First-principles data

At the r2SCAN with HSE06 band edges level, Mg vacancy in AgMg2GaS4 [I-42m] (remark: further charges may be stable) shows a full width at half maximum of the emission band at 300 K for electron capture at charge -1 of 0.34 eV.

At the r2SCAN+rVV10 with HSE06 band edges level, N on Se's site in MgZnSe2 [Cm] (site 2a at 0.44 0 0.8) (remark: further charges may be stable) shows a (-1/0) thermodynamic transition level above the valence band edge of 0.50 eV and a (-1/0) thermodynamic transition level below the conduction band edge of 2.50 eV.

At the DFT-HSE06 level, the Be<sub>Si</sub>–F<sub>C</sub> complex in 4H-CSi [P6<sub>3</sub>mc, #186] shows a complex binding energy (E<sub>F</sub> at the VBM, isolated defects minus complex) of 2.97 eV, a complex binding energy (E<sub>F</sub> at midgap, isolated defects minus complex) of 3.53 eV, a complex binding energy (E<sub>F</sub> at the CBM, isolated defects minus complex) of 2.28 eV and a complex binding energy (neutral pair from neutral constituents, isolated defects minus complex) of 5.97 eV.

According to r2SCAN+rVV10, Bi3SCl7 [P3m1] has an E<sub>f</sub> of -1.08 eV per atom.

According to DFT-HSE06, a (110)-oriented surface of Ge<sub>3</sub>NaP<sub>3</sub> [Pmc2<sub>1</sub>, #26] (top layer P, then Na, from the bulk band edges) has an electron affinity of 3.23 eV.

According to DFT-HSE06, a (010)-oriented surface of MnO<sub>2</sub>Rb [P-1, #2] (top layer Rb, then Rb and 3 O, from the bulk band edges) has a VBM depth below vacuum of 3.67 eV.

At the r2SCAN with HSE06 band edges level, F<sub>S</sub> in IrPS [P2<sub>1</sub>3, #198] shows a (0/+1) thermodynamic transition level above the valence band edge of 1.97 eV, a (0/+1) thermodynamic transition level below the conduction band edge of 0.74 eV, a (-1/0) thermodynamic transition level above the valence band edge of 2.28 eV and a (-1/0) thermodynamic transition level below the conduction band edge of 0.44 eV.

According to r2SCAN with HSE06 band edges, Eu<sub>Tm</sub> in Ba<sub>2</sub>NbO<sub>6</sub>Tm [Fm-3m, #225] (in the growth regime where the defect forms most readily) has a defect formation energy ΔH<sub>D</sub>,q (q = +2, E<sub>F</sub> = E<sub>V</sub>) of -1.76 eV, a defect formation energy ΔH<sub>D</sub>,q (q = +1, E<sub>F</sub> = E<sub>V</sub>) of -1.04 eV, a defect formation energy ΔH<sub>D</sub>,q (q = 0, E<sub>F</sub> = E<sub>V</sub>) of 0.13 eV, a defect formation energy ΔH<sub>D</sub>,q (q = -1, E<sub>F</sub> = E<sub>V</sub>) of 3.58 eV and a defect formation energy ΔH<sub>D</sub>,q (q = -2, E<sub>F</sub> = E<sub>V</sub>) of 8.29 eV.

According to PBE0, the Hf<sub>La</sub>–Si<sub>La</sub> complex in A-type La<sub>2</sub>O<sub>3</sub> (remark: the host may rearrange around Hf_La–Si_La(+4)) has a (+2/+4) thermodynamic transition level above the valence band edge of 0.83 eV.

At the r2SCAN+rVV10 with HSE06 band edges level, Se<sub>Te</sub> in Cd<sub>4</sub>SeTe<sub>3</sub> [Pmm2, #25] (2g (0, 0.26, 0.76), in the defect's most favourable growth limit) shows a defect formation energy ΔH<sub>D</sub>,q (q = 0, E<sub>F</sub> = E<sub>V</sub>) of 0.04 eV.

According to DFT-HSE06, a substitutionally disordered alloy of AgAlSe<sub>1.792</sub>S<sub>0.208</sub> [I-42d, #122] has a calculated electronic band gap of 2.37 eV.

According to DFT-r2SCAN, a (100)-oriented surface of Al<sub>2</sub>Y<sub>3</sub>Zn [P4/mmm, #123] (top layer a half layer of ZnAl<sub>2</sub>, then 3 Y) has a surface energy per unit area of 1.42 J m-2.

At the r2SCAN+rVV10 with HSE06 band edges level, N<sub>Se</sub> in As<sub>3</sub>Ga<sub>5</sub>Se<sub>3</sub> [Pmm2, #25] (2h position, fractional coordinates 0.5, 0.35, 0.28, optimal growth conditions for forming this defect) (remark: further charges may be stable) shows a defect formation energy ΔH<sub>D</sub>,q (q = +1, E<sub>F</sub> = E<sub>V</sub>) of 2.08 eV, a defect formation energy ΔH<sub>D</sub>,q (q = 0, E<sub>F</sub> = E<sub>V</sub>) of 1.99 eV and a defect formation energy ΔH<sub>D</sub>,q (q = -1, E<sub>F</sub> = E<sub>V</sub>) of 2.48 eV.

At the DFT-HSE06 level, the Mg<sub>Hf</sub>–Y<sub>Hf</sub> complex in HfO<sub>4</sub>Zr [Pc, #7] (alloy in an ordered configuration) (remark: the host may rearrange around Mg_Hf–Y_Hf(+1); Mg_Hf–Y_Hf can rearrange into a lower defect; another spin is within 0.1 eV) shows a net spin magnetic moment m<sub>s</sub> at defect charge +1 of 2 Bohr magnetons.

At the DFT-r2SCAN level, Ge on Ga's site next to S on O's site in beta-Ga2O3 [C2/m] shows a metastable (+3/+4) thermodynamic transition level above the valence band edge of -0.73 eV, a metastable (+2/+3) thermodynamic transition level above the valence band edge of 0.55 eV and a metastable (+1/+2) thermodynamic transition level above the valence band edge of -0.10 eV.

According to DFT-r2SCAN, a neutral Zr vacancy in Zr2Ga [I4/mcm] (Zr-rich) (remark: ends as Ga on Zr's site beside a vacancy of Ga) has an unrelaxed defect formation energy of 4.01 eV and a change in total magnetic moment of 0.0 Bohr magnetons.